Calculated properties

At the LDA level, a BiSc<sub>2</sub>O<sub>2</sub>(101) slab (space group I4/mmm, no. 139) (t<sub>film</sub> = 3.5 Å) shows a density of states within about 0.2 eV of the Fermi energy of 0.307 states/eV per atom.

According to r2SCAN+rVV10, a Sn<sub>3</sub>Au<sub>2</sub>(0001) slab (space group P6<sub>3</sub>/mmc, no. 194) (t<sub>film</sub> = 13.1 Å) (remark: doubtful) has a density of states within about 0.2 eV of the Fermi energy of 0.529 states/eV per atom.

According to GGA-PBEsol, a W<sub>4</sub>Nb<sub>3</sub>(0001) slab (space group R-3m, no. 166) (t<sub>film</sub> = 12.9 Å) has a density of states within about 0.2 eV of the Fermi energy of 0.734 states/eV per atom.

According to r²SCAN, a Pt<sub>3</sub>NbTi<sub>2</sub>(001) slab (space group Imma, no. 74) (t<sub>film</sub> = 11.8 Å) has a density of states within about 0.2 eV of the Fermi energy of 0.814 states/eV per atom, a spin polarisation in the vicinity of the Fermi level of 12.31 % and a largest single-site spin moment (m<sub>max</sub>) of 0.995 μ_B.

At the r2SCAN+rVV10 level, LaPd2GaGe (space group P4/nmm) shows a density of states within about 0.2 eV of the Fermi energy of 0.604 states/eV per atom.

According to HSE12, a CuAgW(100) slab (space group I4mm, no. 107) (t<sub>film</sub> = 10.9 Å) has a density of states within about 0.2 eV of the Fermi energy of 0.393 states/eV per atom.

According to BEEF-vdW, a (110)-oriented slab of BiAgMg (thickness: approx. 12 Å) has a density of states within about 0.2 eV of the Fermi energy of 0.232 states/eV per atom.

According to HSE, a Sc<sub>6</sub>As<sub>5</sub>Se(010) slab (space group C2/m, no. 12) (t<sub>film</sub> = 5.7 Å) has a density of states within about 0.2 eV of the Fermi energy of 0.330 states/eV per atom.

At the BEEF-vdW level, an InAuHf(11-20) slab (space group P-6m2, no. 187) (t<sub>film</sub> = 9.3 Å) (remark: doubtful) shows a density of states within about 0.2 eV of the Fermi energy of 0.710 states/eV per atom.

According to r²SCAN, a NiPt<sub>2</sub>PdGe<sub>2</sub>(11-20) slab (space group P3m1, no. 156) (t<sub>film</sub> = 6.0 Å) has a density of states within about 0.2 eV of the Fermi energy of 0.639 states/eV per atom.

According to HSE, a CoMnGe(001) slab (space group Pnma, no. 62) (t<sub>film</sub> = 14.0 Å) has a density of states within about 0.2 eV of the Fermi energy of 0.228 states/eV per atom, a spin polarisation in the vicinity of the Fermi level of 22.22 % and a largest single-site spin moment (m<sub>max</sub>) of 3.907 μ_B.

At the r²SCAN level, the (010) surface of MnCoB2 (space group Pmc21) (11.9 Å film) shows a density of states within about 0.2 eV of the Fermi energy of 0.349 states/eV per atom, a spin polarisation in the vicinity of the Fermi level of -26.09 % and a largest single-site spin moment (m<sub>max</sub>) of 3.698 μ_B.